With r2SCAN meta-GGA, we obtain for Ti4WCu3 (space group P4/mmm) a net magnetic moment of 0.30 μB per atom. Calculations on Ba3MnSb2O6 (space group P-3m1) (at p = 3 GPa) with DFT-LDA yield a net magnetic moment of 0.37 μB per atom.